Simulation summary

crystal  case  method  remark  E_bulk(parent crystal, same strain) − E_bulk(monoclinic P21/c, unstrained) [meV per cation]
freestanding ZrO₂ membrane with (111) faces and 5 cation layers, derived from the polar oIII polymorph (Pca2_1)  polar c direction, ε∥ = +1.5% (biaxial), both faces bare  one-shot HSE06 on r2SCAN+rVV10 orbitals and geometries  not checked against measurements  80.0
a free-standing (100) film of 6 cation layers cut from antipolar orthorhombic (Pbca) HfO2  indexed on a 10.0 × 5.2 × 5.0 Å cell, at -3% biaxial strain, bare  one-shot HSE06 on r2SCAN+rVV10 orbitals and geometries  not checked against measurements  147.4
a free-standing (100) film of 6 cation layers cut from polar orthorhombic (Pca21) Hf0.5Zr0.5O2  polar axis c, Hf and Zr in alternate planes, at +3% biaxial strain, bare  r2SCAN on r2SCAN+rVV10 geometries  not checked against measurements  126.1